Calculated properties

1. V2NiAl2B2 (space group Cmmm), -3% biaxial strain in the (001) plane, other dimensions held: DFT-PBEsol density of states N(E) averaged over approximately EF ± 0.2 eV 0.553 states/eV per atom, total energy per atom referenced to zero strain 30.11 meV/atom, mean in-plane normal stress in the tension-positive convention -16.33 GPa
2. tetragonal LaAu₂Hg₂ (space group I4/mmm, #139): DFT-HSE06 incompressibility 79 GPa
3. In5Ga3Bi8 (space group C2/m): DFT-PBEsol Debye temperature (elastic) 134.4 K
4. monoclinic SbSeCl (space group Cm, #8): SG4 calculated bandgap energy 0.94 eV